Computed values

Ba2GdInSe5 (space group Cmc21) | DFT (r2SCAN) | formation energy -1.92 eV/atom
CsCl-type FeV, (110)-oriented surface | DFT (r2SCAN) | work function Φ 4.56 eV
GeMg2S4 (space group Pnma), In atom occupying a Ge lattice site | r²SCAN, against HSE06's band edges | defect acceptor level above the valence band edge 0.71 eV | distance of the deepest charge transition level from the closer band edge 0.71 eV
Zr5C4 (space group R-3m) | DFT (r2SCAN) (remark: the magnetic order is undecided) | largest atom-resolved magnetic moment 0.06 Bohr magnetons | net magnetization 0.03 T | abs((N_↑ − N_↓)/(N_↑ + N_↓)) at EF 29 %
CdSb4Te7 (space group P-3m1) | vdW-DF3-opt2 | net spin moment 0.00 μB per atom
Ca24Hf3IrO32 (space group Pm-3m) | DFT (r2SCAN) | shear elastic modulus 72 GPa | Young's modulus 177 GPa
Ba2O6SeSr (space group Fm-3m) | DFT (r2SCAN) | mean atomic volume 14.7 Å^3/atom
ZnAs2 (space group P21/c) | hybrid DFT (HSE06) | hole Fermi surface complexity factor (HSE06) 3.9 | minimum effective mass of holes over all directions at the HSE06 level 0.14 m_0 | maximum effective mass of holes over all directions with the HSE06 hybrid functional 6.39 m_0 | HSE06 minimum direct VB1–VB2 splitting near the VBM 0.00 eV | assured HSE06 complexity factor for holes 3.9 | assured hole DOS mass mdh calculated with the HSE06 hybrid functional 0.84 m_0